| crystal | space group | functional | remark | result | experiment |
|---|---|---|---|---|---|
| Fe5Te2I8 | Cm | r²SCAN+U+rVV10 | - | largest atomic moment 3.65 μB; magnetisation 0.00 T; lead of parallel spins over the best other order -82 meV per magnetic atom | - |
| Fe2 Mg2 O9 Re2 | P-3c1 | DFT (r2SCAN) | - | largest atomic moment 3.68 μB; magnetisation 0.00 T; lead of parallel spins over the best other order -40 meV per magnetic atom | - |
| Ag1 F6 Sc1 | Fm-3m | DFT (r2SCAN) | - | largest atomic moment 1.03 μB; magnetisation 0.00 T; lead of parallel spins over the best other order -29 meV per magnetic atom | - |
| Cu2 Ni1 S5 W1 | C2 | r²SCAN+rVV10 | - | largest atomic moment 0.94 μB; magnetisation 0.00 T; lead of parallel spins over the best other order -31 meV per magnetic atom | - |
| B3 Co1 Fe3 | Cmcm | DFT (r2SCAN) | - | largest atomic moment 2.38 μB; magnetisation 1.41 T; size of the spin polarisation at Fermi level 43 %; lead of parallel spins over the best other order 45 meV per magnetic atom | - |
| LuCo2Tl | Pmma | DFT (PBEsol) | the magnetic order is undecided | largest atomic moment 1.40 μB; magnetisation 0.39 T; size of the spin polarisation at Fermi level 59 %; lead of parallel spins over the best other order 1 meV per magnetic atom | - |
| Fe10 Nb3 Sn5 Ti2 | Immm | DFT (r2SCAN) | - | largest atomic moment 2.15 μB; magnetisation 0.00 T; size of the spin polarisation at Fermi level 0.00 % | - |
| divanadium trioxide | P-1 | r²SCAN+U | - | largest atomic moment 1.44 μB; magnetisation 0.00 T; lead of parallel spins over the best other order -12.1 meV per magnetic atom | V2O3 (phase not stated): ordered moment 1.2 μB (for V, antiferromagnetic phase) |
| Co1 F6 Sb1 | P3 | r²SCAN+U+rVV10 | - | largest atomic moment 2.66 μB; magnetisation 0.00 T; lead of parallel spins over the best other order -13 meV per magnetic atom | - |
| Al1 Fe4 Ge1 O8 | R3 | DFT (r2SCAN) | - | largest atomic moment 3.62 μB; magnetisation 1.38 T; lead of parallel spins over the best other order 5 meV per magnetic atom | - |
| Ag2 F6 Li1 | Pc | DFT (r2SCAN) | the magnetic order is undecided | largest atomic moment 0.83 μB; magnetisation 0.00 T | - |
| Ti2VNi9 | P-6m2 | DFT (r2SCAN) | the magnetic order is undecided | largest atomic moment 1.10 μB; magnetisation 0.09 T; size of the spin polarisation at Fermi level 63 %; lead of parallel spins over the best other order 1 meV per magnetic atom | - |
| O5 Os1 Sb1 | P2_1/c | r²SCAN+rVV10 | - | largest atomic moment 0.81 μB; magnetisation 0.00 T; size of the spin polarisation at Fermi level 0.00 %; lead of parallel spins over the best other order -112.7 meV per magnetic atom | - |
| O6 Ru2 S1 | P-1 | r²SCAN+rVV10 | - | largest atomic moment 0.75 μB; magnetisation 0.01 T; size of the spin polarisation at Fermi level 8 % | - |
| hollandite BaRu6O12 | P4/n | DFT (r2SCAN) | - | largest atomic moment 0.76 μB; magnetisation 0.00 T; size of the spin polarisation at Fermi level 0.00 % | - |
| Ir2 O6 Pt1 | P2/m | DFT (r2SCAN) | the magnetic order is undecided | largest atomic moment 0.25 μB; magnetisation 0.00 T; size of the spin polarisation at Fermi level 0.00 %; lead of parallel spins over the best other order -3 meV per magnetic atom | - |